compound & system & method & remark & minimum O-Sn distance between adsorbate O and surface Sn [Å] & minimum Al-F distance between adsorbate Al and surface F [Å] & maximum change in Al–O bond length upon adsorption [Å] & maximum change in C–O bond length upon adsorption [Å] & maximum change in Al–C bond length upon adsorption [Å] \\
\hline
AlMe2(OiPr) adsorbed on fluorinated rutile SnO2(110), with 4.7 terminal F and 4.7 bridging F per nm² & coverage 0.78 per nm², intact & r2SCAN+rVV10 & the gap nearly closes, so it's sensitive to the cell and method; at best metastable, as a reacted form is lower in r2SCAN+rVV10 & 2.22 & 1.83 & 0.146 & 0.084 & 0.027 \\